According to r2SCAN+rVV10, Sr6P2NCl3 (C2/m, no. 12) has an electron mass (at 2° from [10−1]) of 0.49 m_e, an electron mass (at 3° from [101]) of 0.56 m_e and an electron mass (along b) of 0.62 m_e.
At the r²SCAN level, KLu(SO4)2 (R-3) shows an electron mass (in the ab plane) of 0.51 m_e and an electron mass (along c) of 0.53 m_e.
According to r2SCAN+rVV10, IrCs2O2Cl4 (I4/mmm, no. 139) has an electron mass (in the ab plane) of 10 m_e and an electron mass (along c) of 13 m_e.
According to r2SCAN+rVV10, C11H12F2N4O3 (P2_1, no. 4) has an electron mass (along b) of 3.5 m_e and an electron mass (along a) of 26 m_e.
According to r2SCAN+rVV10, yttrium iron bromide (Y7FeBr12) (P-1, no. 2) has an electron mass (at 5° from the normal to the ab plane) of 4.1 m_e, an electron mass (at 5° from b) of 6.1 m_e and an electron mass (at 7° from the normal to the bc plane) of 9.1 m_e.
At the r²SCAN level, TlOF (Pnma, no. 62) shows an electron mass (along a) of 0.28 m_e, an electron mass (along c) of 0.31 m_e and an electron mass (along b) of 0.38 m_e.
At the r2SCAN+rVV10 level, cesium gadolinium cadmium selenide (CsGdCdSe3) (Cmcm, no. 63) shows an electron mass (along c) of 20 m_e and an electron mass (along a) of 32 m_e.
According to r²SCAN, Ta2Ir2SnGe (Pm) has an electron mass (along [101]) of 0.29 m_e, an electron mass (along [10−1]) of 0.34 m_e and an electron mass (along b) of 0.34 m_e.
At the r²SCAN level, cesium neodymium chromium oxide (CsNdCr2O8) (P2/c, no. 13) shows an electron mass (along b) of 9.5 m_e, an electron mass (at 21° from [101]) of 30 m_e and an electron mass (at 12° from [10−1]) of 39 m_e.
At the r2SCAN+rVV10 level, C18H6Ca3O12 (R-3) shows an electron mass (in the ab plane) of 7.9 m_e and an electron mass (along c) of 14 m_e.
At the r2SCAN+U level, V6O7F5 (P1, no. 1) shows an electron mass (at 19° from [11−1]) of 4.1 m_e, an electron mass (at 19° from c) of 5.8 m_e and an electron mass (at 21° from [1−10]) of 14 m_e.
At the r²SCAN level, AuInF6 (P41212) shows an electron mass (in the ab plane) of 30 m_e and an electron mass (along c) of 37 m_e.
At the r2SCAN+rVV10 level, PbCsPSe4 (Pnma, no. 62) shows an electron mass (along c) of 0.56 m_e, an electron mass (along b) of 0.58 m_e and an electron mass (along a) of 11 m_e.
At the r²SCAN level, LBO (LiB3O5) shows an electron mass (along a) of 0.85 m_e, an electron mass (along c) of 0.93 m_e and an electron mass (along b) of 0.96 m_e.
At the r²SCAN level, IrSi3P3 (P2_1, no. 4) shows an electron mass (along b) of 0.29 m_e, an electron mass (at 18° from the normal to the bc plane) of 1.3 m_e and an electron mass (at 18° from c) of 1.6 m_e.
According to r²SCAN, YSmO2S (P3m1, no. 156) has an electron mass (in the ab plane) of 0.62 m_e and an electron mass (along c) of 0.85 m_e.